DFT results

compound & system & theory & remark & stable charge state at the VBM of Si$_{0.25}$Ge$_{0.75}$ [e] & stable charge q at the Si$_{0.25}$Ge$_{0.75}$ conduction-band edge Fermi level position [e] \\
\hline
a regular Si-Si bond with added H near the interface of SiO2 on relaxed Si0.25Ge0.75(001) & 0.7 Å into the Si0.25Ge0.75 from interface 2 & TASK & one site in one model; shallow levels aren't counted; the passivant doesn't stay bonded at the defect; the defect moves or rebonds away from this site; its rebonding leaves an atom further out short of a bond & 1 & -1 \\